First-principles data

Pt₃RuZr₂Si₄ (space group P-4m2), at 15 GPa by MS-PBEl → average volume per atom 14.9 Å^3/atom